Computed values

Calculations on chalcopyrite InAgSe2 (+0.8% strain applied along the [001] axis) with B1WC yield a calculated bandgap of 0.86 eV. As measured, unstrained InAgSe2 (I-42d) has a band gap of 1.18 eV.

Calculations on Au2VNb3 (No. 12) with PBEsol yield a calculated bandgap of 0.00 eV.

With HSE06, we obtain for VInO4 (No. 63) (10 GPa) a calculated bandgap of 4.79 eV.

Calculations on BiCsSSe (No. 160) with HSE06 yield a calculated bandgap of 1.74 eV.

With r2SCAN, we obtain for Cd3MgSeSTe2 (No. 8) a calculated bandgap of 1.33 eV.

With DD-RSH-CAM, we obtain for CO2 (No. 136) a calculated bandgap of 12.20 eV.

Calculations on Hg3PbS2Se2 (Cmm2) with B1WC yield a calculated bandgap of 1.15 eV.

With HSE06+D3(BJ), we obtain for C4H5NO4S (P-1) (+2% biaxial strain in the (100) plane, other dimensions held) a calculated bandgap of 4.92 eV.